- NaMgP (P4/nmm): DFT-HSE06 theoretical energy band gap 2.57 eV
- Zr6AlSn (P-6m2): DFT-r2SCAN plasma frequency 2.72 eV, rms Fermi velocity ⟨v_F²⟩^(1/2) 3.26 ×10⁵ m/s, ρ0λ product 23.5 ×10⁻¹⁶ Ω m², lowest free-carrier plasma energy 2.15 eV, maximum plasma frequency 3.60 eV, ρ × λ (best axis) 13.2 ×10⁻¹⁶ Ω m²
- URh6Si4 (P-6m2, hexagonal): DFT-r2SCAN nearest-neighbour bond length d(Rh–Si) 2.41 Å, nearest-neighbour bond length d(U–Rh) 3.04 Å
- K2PuI4Br2 (C2/m, monoclinic): r2SCAN+rVV10 effective hole mass parallel to b 0.61 m0, effective mass of holes at 3° to the c-axis 1.4 m0, mh* (3° from a*) 11 m0